HfTi2PdNi3Sb4 (Pm) | MACE-MPA-0 (machine-learned potential) | bulk modulus 94 GPa
Pt2AgIn4 (R-3m) | r2SCAN | bulk modulus 85 GPa
AgIn3Sb2Te2 (P-4m2) | PBEsol | bulk modulus 43 GPa
BiLi$_{5}$O$_{5}$ (C2/m, No. 12) | MACE-MPA-0 (machine-learned potential) | bulk modulus 81 GPa
Zr$_{2}$N$_{2}$Te (Immm, No. 71) | PET-OMat-S (machine-learned potential) | bulk modulus 104 GPa
Cu$_{3}$Ti$_{5}$ (P4/mmm, No. 123) | PBEsol | bulk modulus 138 GPa
Cu$_{2}$Ni$_{5}$ (Immm, No. 71) | EAM (force field) | bulk modulus 166 GPa
Cu$_{4}$Co$_{4}$TaTi$_{3}$ (Pmm2, No. 25) | MACE-MPA-0 (machine-learned potential) | bulk modulus 165 GPa
NiAg$_{2}$W$_{3}$ (P4/mmm, No. 123) | HSE03 | bulk modulus 221 GPa
CH$_{7}$P$_{7}$S$_{4}$ (Pc, No. 7) | rVV10 | bulk modulus 14 GPa
K4BeAsP (R3m) | PET-OMat-S (machine-learned potential) | bulk modulus 16 GPa
SrScAgTe3 (P21/m) | r2SCAN | bulk modulus 39 GPa
NiCoGe$_{2}$Si$_{2}$ (R3m, No. 160) | PET-OMat-S (machine-learned potential) | bulk modulus 134 GPa
Ag2Se (Cmcm), on the lattice of Ag2S | HSE06 (remark: doubtful: it relaxed to a cell whose proportions differ from the given one's by over 8%) | bulk modulus 31 GPa
Al$_{3}$GaNb$_{2}$ (R$\bar{3}$m, No. 166) | HSE03 | bulk modulus 150 GPa
Pt$_{3}$Hf (Pm$\bar{3}$m, No. 221), at the lattice parameters of CrPt$_{3}$ | HSE12s | bulk modulus 358 GPa
Ga5P2As2Sb (C2) | PBEsol | bulk modulus 71 GPa
Gd$_{6}$GeTe$_{3}$Se$_{2}$ (C2/m, No. 12) | r2SCAN (remark: not the ground state) | bulk modulus 66 GPa
ZnHg$_{5}$S$_{4}$Te$_{2}$ (P3m1, No. 156), at the lattice parameters of Cd$_{5}$ZnS$_{4}$Te$_{2}$ | PET-MAD-S 1.6+D3(BJ) (machine-learned potential) | bulk modulus 58 GPa
AuRbCs$_{4}$O$_{2}$Te (P4/mmm, No. 123), at the lattice parameters of Cs$_{4}$RbAuO$_{2}$Se | r2SCAN | bulk modulus 24 GPa
FeV2InN (P4/mmm), on the lattice of FeCo2InN | PET-OMat-S (machine-learned potential) | bulk modulus 263 GPa
Al$_{4}$CuCo$_{2}$ (C2/m, No. 12) | PBEsol | bulk modulus 118 GPa
Tl$_{3}$ScC$_{3}$ (P6$_{3}$/mmc, No. 194) | PET-OMat-S (machine-learned potential) | bulk modulus 83 GPa
Ni4SiGe (Pmn21) | SevenNet-0 (machine-learned potential) | bulk modulus 156 GPa